DFT results

We ran r2SCAN+rVV10 on an isolated Ru adatom at the B-type step (triangular microfacet) on Ag(111) (remark: the adatom is metastable, as it's lower once it enters or rearranges the surface) and found that its first-neighbor distance to Ag at the foot of the step is 2.67 Å, its q_Bader at the step foot is 0.14 e and its absolute Hirshfeld spin magnetic moment at the base of the step is 2.64 μB.